First-principles data

- isolated neutral Mg–La atom pair, for the lowest-energy unrestricted determinant found: scalar-relativistic r²SCAN ⟨S²⟩ value at R = 1.2 Å 8.75, ⟨S²⟩ value at R = 1.3 Å 3.86, ⟨S²⟩ value at R = 1.4 Å 3.88, ⟨S²⟩ value at R = 1.5 Å 3.90, ⟨S²⟩ value at R = 1.6 Å 3.92, ⟨S²⟩ value at R = 1.8 Å 0.85
- In-Ga-Zn oxide (amorphous, 1:1:2 metal atomic ratio), Ga atom (with a share of the trapped electrons; neighbours O at 1.86, 1.92 and 1.95 Å; nearest metal Zn at 2.41 Å; 3.28 Å from the defect) at interstitial H (charge -1; as a hydroxyl; nearest metals Zn at 2.3 Å, Zn at 2.3 Å, Ga at 2.5 Å, Ga at 2.8 Å and In at 3.0 Å): LAK ΔSCF on r²SCAN geometries (remark: not checked against measurements; a learned potential made the glass; metals trap two of the electrons, and in HSE06 such forms are almost never as stable as charge +1; without the cell's charged background, about 0.2 eV higher per unit of positive charge) Ga 2p binding energy relative to the average for gallium in the defect-free film -0.56 eV
- gas-phase dissociative ionization e⁻ + ReO(NMe2) → ReO + NMe2⁺ + 2 e⁻: ωB97M-V//ωB97X-D3(BJ) (remark: not checked against measurements; a ground state's spin is unsure; lacks the spin-orbit correction; the ion is taken intact, though it has a lower isomer) thermochemical threshold E_th(0 K) 12.69 eV
- monoclinic HfZrO4 (space group Pc), C_O, polar orthorhombic phase, Hf and Zr in alternate (001) planes, charge +3, spin 1/2, on the O site with 2 Hf and 2 Zr at a mean 2.19 Å, about C1 symmetry, nucleus: O with 1 C at 1.39 Å, 2 Zr at 2.19 to 2.34 Å and 1 Hf at 2.25 Å, 1.39 Å from the atom with the most spin: HSE06 a_iso(¹⁷O) -9.83 MHz, electron–nuclear dipolar coupling constant T for ¹⁷O (A∥ = A_iso + 2T) -13.9 MHz, nuclear quadrupole coupling constant of ¹⁷O -6.62 MHz, asymmetry parameter of the electric-field-gradient (EFG) tensor 0.35, Voronoi spin population of the atom 0.083 electrons, atomic s spin population ρ_s (PAW sphere) 0.001 electrons
- decomposition of surface-bound Ta(C2H4)I4 to surface-bound TaI4 and C2H4 on aluminum-terminated Al3Ta(110): harmonic transition-state theory on r²SCAN+rVV10//rev-vdW-DF2 (remark: the same calculation in rev-vdW-DF2 missed its lab check on barriers) log10(k_f/s⁻¹) at 200 °C 8.5, log10(k_f/s⁻¹) at 300 °C 9.3, log10(k_f/s⁻¹) at 400 °C 9.8, log10 of the reverse rate coefficient in s⁻¹ per surface site at 300 °C, for unit coverages of the reacting species 2.8
- aqueous oxidation of the Si-Si bond of SiH(OSiH3)(SiH3)-SiH3 (a cluster model of silicon's native oxide) by peracetic acid, 1 M etchant, +3 explicit H2O, multi-step oxidation: r²SCAN-D4/SMD//B3LYP-D4 (remark: this method missed its lab check) G(reactant complex) − G(separated reactants) at 25 °C 26.4 kJ mol⁻¹, Gibbs free energy of the first transition state (Si-O bond formation and 2 H transfers) relative to the separated reactants at 25 °C 53.8 kJ mol⁻¹, Gibbs energy of the addition intermediate at 25 °C measured from the isolated reactants 51.7 kJ mol⁻¹, ΔG(TS2) vs. separated reactants (Si–O forming, Si–Si and O–O breaking, 25 °C) 50.1 kJ mol⁻¹, Gibbs free energy of the product complex relative to the separated reactants at 25 °C -487.2 kJ mol⁻¹
- gaseous In(O)H⁺, doublet, cation of: hydridooxoindium: ωB97X-D3(BJ) In–O distance 1.934 Å, In–H distance 1.644 Å, bond angle ∠(H–In–O) 180 degrees
- ligand-exchange pathway from TaCl5 + Zn(C2H5)2 to Ta(C2H5)Cl4 + Zn(C2H5)Cl in the gas phase: PBE0-D3(BJ)//ωB97X-D3(BJ) (remark: not checked against measurements) ΔH_rxn at 298 K -43.2 kJ mol⁻¹